transition-state theory on r²SCAN+rVV10 with PBEsol's prefactor gives a single Cu adatom at a close-packed step on Cu(100) with Ta in every other edge site (remark: this method missed its lab check on barriers; the slab's magnetism may be an artefact; the added element's arrangement is assumed; the prefactor is assumed, and may be tenfold off) a step-down rate per path via exchange with a step-edge atom at 25 °C of 1.4e+10 s⁻¹, a step-down rate per path via exchange with a step-edge atom at 100 °C of 4.2e+10 s⁻¹ and a step-down rate per path via exchange with a step-edge atom at 250 °C of 1.5e+11 s⁻¹. transition-state theory on RPBE with PBEsol's prefactor gives an isolated Rh adatom at an Mg-alloyed A-type step edge on Rh(111) (Mg in alternate edge sites) (remark: the same calculation in r2SCAN+rVV10 missed its lab check on barriers; the adatom is metastable, as it's lower once it enters or rearranges the surface; the added element's arrangement is assumed; the prefactor is assumed, and may be tenfold off) a step-down rate per path via exchange with a step-edge atom at 25 °C of 3.2e+09 s⁻¹, a step-down rate per path via exchange with a step-edge atom at 100 °C of 1.2e+10 s⁻¹ and a step-down rate per path via exchange with a step-edge atom at 250 °C of 5.3e+10 s⁻¹.